Computed values

| crystal | space group | system | method | V/N [Å^3/atom] |
|---|---|---|---|---|
| AgInOS | P3m1 | at 4 GPa | DFT-PBEsol | 18.3 |